Calculated properties

compound; symmetry; theory; result
Be3As2; P63/mmc; r2SCAN+rVV10; net magnetization 0.00 μB/atom
Ag2Mn3F12; C2; DFT (PBE); "ρ 4.09 g cm⁻³; decomposition energy (negative if stable) 46 meV/atom; cohesive energy 3.85 eV atom⁻¹; D(EF) 0.02 per eV per atom"